Simulation summary

According to DFT (PBEsol), BeSnPBi (Cc, monoclinic) has a formation energy of 0.01 eV per atom. At the r²SCAN-L level, Sc2Hf2Pd9Pt3 (I4/mmm, tetragonal) (remark: doubtful: it includes the strain energy of another functional's geometry) shows a formation energy of -0.91 eV per atom. At the BLYP level, HgMg2SeTe2 (C222) (remark: doubtful: it includes the strain energy of another functional's geometry) shows a formation energy of -0.75 eV per atom. At the MS0 level, Pb3CdS4 (I4/mmm, tetragonal) (remark: doubtful: it includes the strain energy of another functional's geometry) shows a formation energy of -0.47 eV per atom. At the SevenNet-l3i5 (machine-learned potential) level, InAl4P4Sb (Imm2) shows a formation energy of -0.45 eV per atom. At the optB88-vdW level, BaZn2O3 (Immm) shows a formation energy of -2.08 eV per atom. According to PET-OMat-S (machine-learned potential), NaBSe2 (I-42d, tetragonal) has a formation energy of -0.49 eV per atom. At the TM level, FePdNi2N (P4/mmm, tetragonal) shows a formation energy of -0.08 eV per atom. At the SevenNet-0 (machine-learned potential) level, Hg3S2Te (P6_3mc, hexagonal) shows a formation energy of -0.13 eV per atom. According to DFT (PBEsol), ordered ZnS0.5Te0.5 (I-42d, tetragonal) has a formation energy of -0.58 eV per atom. According to DFT-LDA, Ta4P5 (I4/m, tetragonal) (remark: doubtful: it includes the strain energy of another functional's geometry) has a formation energy of -0.58 eV per atom. At the DFT (PBEsol) level, SnCd4S3Se2 (R3m, rhombohedral) shows a formation energy of -0.49 eV per atom.